Crystal	Space group	System	Theory	Remark	Result
elementary step Al(CH3CH(CH2)CH3)3* + ScI3* → Al(CH3CH(CH2)CH3)3I* + ScI2* on Al3Sc(111) with mixed Al/Sc termination	-	-	harmonic transition-state theory on r2SCAN+rVV10//rev-vdW-DF2	the same calculation in rev-vdW-DF2 missed its lab check on barriers; no saddle, and the path may rise further	log10 k_fwd (s⁻¹ per site, unit coverages) at 200 °C 1.5; log10 k_fwd (s⁻¹ per site, unit coverages) at 300 °C 3.6; log10 k_fwd (s⁻¹ per site, unit coverages) at 400 °C 5.1
amorphous SiO2 with 4.1 OH per nm²	-	reaction Mo(CO)6 → Mo(CO)5* + CO at a full inhibitor layer of 1,2,4-triazole (bound by triazole + OH* → C2H2N3* + H2O; 3.4 per nm²), 1.45 nm² cell, gas at 10 Pa	transition-state theory on HSE06-D3(BJ)//r2SCAN+rVV10	not checked against measurements; one patch of a glass that a learned potential made; the slab has a lower form; with estimated vibrations	log10[k(250 °C)/s⁻¹] for the adsorbed precursor state reacting -4.9
gas-phase reaction MoO2Br2 + SiCl(OSiH3)3 → MoO(OSi(OSiH3)3)Br2Cl	-	second reactant: a molecular model of a chloride; surface modeled: silica	PBE0-D3(BJ)//ωB97X-D3(BJ)	not checked against measurements; the new group bends back onto the metal, which a surface may not allow	ΔH of reaction at 298 K -44.7 kJ/mol
La/Sb co-substituted anatase TiO2 with 1 La and 1 Sb on the Ti sublattice per 8 f.u.	-	minimum-energy configuration among those examined, symmetry P1, at zero applied stress, ideal anatase axes ordered a ≤ b	r2SCAN+rVV10	not checked against measurements; includes local shifts around the defects	mean Ti polar displacement along the a axis 0.036 Å; average polar shift of Ti in the b direction 0.001 Å; average Ti polar off-centering along c 0.047 Å
BaAlGeF	P4/nmm	cell and coordinates from the r²SCAN meta-GGA	r2SCAN + Boltzmann transport with a constant relaxation time	this method missed its lab check on Hall coefficients for a constant mean free path; the mean Hall coefficient's sign depends on the scattering that is assumed; may not be converged; so anisotropic that a polycrystal's value can lie far from the mean; numerically unsure, as it hardly conducts in one direction	ordinary R_H at 295 K (H ∥ a, low-field limit, negative if electron-like) -59.7 ×10⁻¹⁰ m³/C; ordinary Hall coefficient R_0 in the low-field limit (T = 295 K, H ∥ c, negative for electrons) -25.4 ×10⁻¹⁰ m³/C; ordinary Hall effect (OHE) coefficient averaged over orientations at 295 K (weak field, negative for electrons) -48.3 ×10⁻¹⁰ m³/C
the third intermediate in the aqueous cleavage of the Hf-O bond of Hf(OH)3-OHf(OH)3 (a cluster model of HfO2) by H2O2 (keeping its O-O bond)	-	3 further explicit waters, etchant at 1 mol/L, a path on which the metal first binds the new group; at this point: with the bond whole and a new group other than water on the metal	ωB97M-V/SMD//B3LYP-D4	-	WBI(Hf–O_leaving) 0.46; q_IAO(central Hf) 1.69 e; intrinsic atomic orbital (IAO) charge of the departing oxygen -0.82 e
A15 trimolybdenum silicide	Pm-3n	cell and coordinates from the r²SCAN meta-GGA	PBEsol + Boltzmann transport with a constant mean free path	the same calculation in r2SCAN missed its lab check; the mean Hall coefficient's sign depends on the scattering that is assumed	ordinary R_H at 295 K (low-field limit, negative if electron-like) -0.487 ×10⁻¹⁰ m³/C
amorphous InGaZnO4	-	Zn atom (neighbours O at 1.87, 1.89 and 1.90 Å; nearest metal In at 2.99 Å; 2.36 Å from the defect) at an O vacancy holding one H (charge 0; as H on metal; the missing O was bonded to 2 In and 1 Zn; nearest metals In at 1.9 Å, In at 2.2 Å, Zn at 2.4 Å, Ga at 3.4 Å and Ga at 3.6 Å)	HSE06 on r2SCAN geometries	not checked against measurements; a learned potential made the glass; it may ionize in a larger cell; the isotropic part lacks core polarization; this form is never the stable one in HSE06	⁶⁷Zn isotropic hyperfine parameter A_iso 55.1 MHz; principal ⁶⁷Zn HFCC (smallest in magnitude) 49.0 MHz; zinc-67 principal hyperfine parameter A of intermediate magnitude 51.7 MHz; largest-magnitude principal value of the ⁶⁷Zn hyperfine tensor 64.6 MHz
the gas-phase abstraction PtCl2(CO)2 + SiCl3 → PtCl(CO)2 + SiCl4	-	-	ωB97X-D3(BJ)	-	entropy of activation at 298 K and 1 bar (doublet pathway, from separated reactants) -173.5 J/(mol K); zero-point vibrational energy contribution to the enthalpy of activation from separated reactants along the doublet path -0.7 kJ/mol
unsupported 5-cation-layer HfO2 (111) slab cleaved from the monoclinic P21/c phase	-	H2O coverage of 1 per 49 Å² on each side	r2SCAN on r2SCAN+rVV10 geometries	not checked against measurements; sensitive to the arrangement of H	magnitude of the vacuum-level offset between the two faces 0.00 eV
gas-phase ion-pair formation e⁻ + Rh(Me-amd)(CO) → Rh(Me-amd)⁻ + CO⁺ + e⁻	-	Me-amd: N,N'-dimethylacetamidinato	ωB97M-V//ωB97X-D3(BJ)	not checked against measurements; a ground state's spin is unsure	thermodynamic threshold (T = 0 K) 16.10 eV
Pca2_1 Hf0.5Zr0.5O2 (100) slab in vacuum (6 cation layers)	-	polar axis c, Hf and Zr in alternate planes, with 1 × (3 O replaced by 2 N) on each face per 26 Å² cell	one-shot HSE06 on r2SCAN+rVV10 orbitals and geometries	this method missed its lab check; the k-mesh can miss a band edge	IE from the bulk valence band edge (P⁺ face) 8.66 eV; ionization energy from the bulk VBM at the negative polar surface 8.92 eV
3-layer stack of H-MoTe2 in AbA BcB CaC stacking	-	site order bottom to top, uppercase = anion, symmetric double-gate doping, T_el = 300 K, fixed ions	rev-vdW-DF2	not checked against measurements	proportion of carriers residing in layer 1 from the bottom for a total sheet electron density of 1×10¹³ cm⁻² 0.40; proportion of carriers residing in layer 2 from the bottom for a total sheet electron density of 1×10¹³ cm⁻² 0.43; proportion of carriers residing in layer 3 from the bottom for a total sheet electron density of 1×10¹³ cm⁻² 0.17; proportion of carriers residing in layer 1 from the bottom for a total sheet electron density of 3×10¹³ cm⁻² 0.39; proportion of carriers residing in layer 2 from the bottom for a total sheet electron density of 3×10¹³ cm⁻² 0.40; proportion of carriers residing in layer 3 from the bottom for a total sheet electron density of 3×10¹³ cm⁻² 0.21
a shorted capacitor of tetragonal (P4mm) BaTiO3 (001) between Pt(001) electrodes	-	17 cation planes thick, ending in TiO2, at -2% biaxial strain, fcc Pt strained to fit the film, abrupt single-domain model, planes counted from the interface that the polarization points away from	r2SCAN+rVV10	not checked against measurements	mean QTAIM charge of the cations in cation plane 1 2.19 e; mean QTAIM charge of the cations in cation plane 2 1.57 e; mean QTAIM charge of the cations in cation plane 3 2.28 e; mean QTAIM charge of the cations in cation plane 4 1.56 e; mean QTAIM charge of the cations in cation plane 5 2.28 e; mean QTAIM charge of the cations in cation plane 6 1.56 e
gas-phase reaction Hf(N(CH3)2)4 + SiH3NHSiH3 → Hf(N(SiH3)2)(N(CH3)2)3 + HN(CH3)2	-	second reactant: a molecular model of an imide bridge; surface modeled: silicon nitride	ωB97X-D3(BJ)	-	activation entropy ΔS‡ at 298 K and 1 bar for the singlet pathway from isolated reactants -220.9 J/(mol K); ZPE contribution to ΔH‡ relative to the separated reactants on the singlet surface 0.9 kJ/mol
gaseous TiMeF3	-	name: trifluoro(methyl)titanium	binary-encounter-Bethe (BEB) theory on Hartree-Fock orbitals with an ωB97M-V threshold	not checked against measurements; Hartree-Fock's electronic state may differ from DFT's	total electron-impact ionization cross section at 100 eV 8.19 Å²; total electron-impact ionization cross section at 200 eV 7.35 Å²; total electron-impact ionization cross section at 500 eV 4.78 Å²; total electron-impact ionization cross section at 1000 eV 3.03 Å²